| formula | space group | functional | remark | bulk modulus B0 [GPa] |
|---|---|---|---|---|
| Co₃PtPd₂ | P3m1 | PBEsol | - | 229 |
| FeIrPt6 | I4/mmm | r²SCAN | - | 268 |
| Ba₂Pd₆GeAs | R-3m | SevenNet-0 (machine-learned potential) | - | 83 |
| Mg₃RhCu₂ | P4/mmm | PBEsol | - | 89 |
| SrNi₅P₂ | Immm | PET-OMat-S (machine-learned potential) | - | 111 |
| Zr₂AuAl₂ | C2/m | HSE06 | - | 127 |
| Y₃Ag₂Ga | C2/m | r²SCAN | - | 72 |
| ScCuB | Cmcm | PBEsol | - | 145 |
| HfZrAuAg | P4mm | PBEsol | - | 139 |
| Y₂Ni₂Se | R-3m | PET-OMat-S (machine-learned potential) | - | 80 |
| Sc3Pd2Ni | P-3m1 | PBEsol | - | 123 |
| Hf₄AlC₂Se | P-6m2 | MACE-MPA-0 (machine-learned potential) | - | 155 |
| Ru6Cu2IrCo6 | Cm | PET-OMat-S (machine-learned potential) | not the ground state | 198 |
| indium monoxide | I4/mmm | r²SCAN | - | 96 |
| Nb₈Ni | I4/mmm | PET-OMat-S (machine-learned potential) | - | 179 |
| AgGaP₂S₆ | C2 | PET-OMat-S+D3(BJ) (machine-learned potential) | - | 31 |
| LaScRhSi₂ | I-4m2 | PBEsol | - | 116 |
| TiNbCN | C2/m | PBEsol | - | 303 |
| L12 Fe₃Ga | - | PBEsol | - | 190 |
| CuAg3Ge2S6 | P1 | PET-OMAD-S (machine-learned potential) | - | 65 |
| SrAs2Se2S2 | P1 | PBEsol | - | 21 |
| Sn4Si3Ge | P3m1 | MACE-MPA-0 (machine-learned potential) | - | 56 |
| Pt₃NiAl₄ | P4/mmm | r²SCAN | - | 196 |
| Ba4Pd8As4Bi3Sb | Amm2 | PET-OMat-S (machine-learned potential) | - | 63 |